Calculated properties

Formula & Space group & Case & Theory & Remark & ΔE$_f$ [eV/atom] \\
\hline
tetragonal PbZnTe$_2$ (lead zinc telluride) & I4/mcm & - & SCAN & doubtful: it includes the strain energy of another functional's geometry & 0.16 \\
orthorhombic Gd$_3$NiGe$_2$ (gadolinium nickel germanide) & Pnma & - & PBE+U & - & -0.76 \\
tetragonal PbAl$_2$TiO$_6$ (lead aluminum titanium oxide) & P4/mmm & - & revPBE & doubtful: it includes the strain energy of another functional's geometry & -2.05 \\
monoclinic ordered Sc$_{0.5}$Ga$_{0.5}$N & Cm & - & DFT (LDA) & - & -1.34 \\
hexagonal LaMoGe$_3$ (lanthanum molybdenum germanide) & P6$_3$/mmc & - & MACE-MPA-0 (machine-learned potential) & - & -0.47 \\
monoclinic ScTaO$_4$ (scandium tantalum oxide) & P2$_1$/c & - & r²SCAN+rVV10 & doubtful: it includes the strain energy of another functional's geometry & -3.54 \\
monoclinic ordered Ta$_{0.2}$Nb$_{0.8}$N & Cm & - & DFT (r2SCAN) & - & -1.38 \\
TiSe2 & - & sheet & DFT (PBEsol) & - & -1.11 \\